Q: What does r2SCAN+rVV10 give for tetragonal bismuth (I4/mcm)?
A: The enthalpy of formation is 0.11 eV per atom.